First-principles data

Mg2GeSi2O8 (space group C2/m) | HSE06@PBE | computed E_gap 5.3 eV
palladium nickel germanide Pd2NiGe4 (space group R-3m, no. 166), (11-20) surface plane, d_slab = 7.7 Å | DFT (r2SCAN) | computed E_gap 0.0 eV
rhombohedral KO3I(11-20) surface (space group R3m, no. 160), d_slab = 12.3 Å | HSE06@PBE | computed E_gap 4.2 eV; vs measured: bulk KO3I (P1): optical gap 4.02 eV (single crystal, 298 K, optical absorption edge)
intermetallic Ba6IrPt (space group R-3, no. 148) | HISS | computed E_gap 0.0 eV
ordered Na0.5Li0.5VSe1.5S0.5 (space group C2/m, no. 12) | GW (G0W0 from r2SCAN) | computed E_gap 0.7 eV
strontium magnesium bismuth phosphide Sr2MgBiP (space group Cmc2_1, no. 36) | DFT (LDA) | computed E_gap 0.3 eV
germanium(II) telluride(110) surface (space group P4/m, no. 83), d_slab = 13.8 Å | hybrid DFT (HSE06) | computed E_gap 0.2 eV; vs measured: bulk GeTe (amorphous): optical gap 0.7 eV (298 K, Tauc gap)
CuB2C8N8 (space group C2/m) | HSEsol | computed E_gap 4.7 eV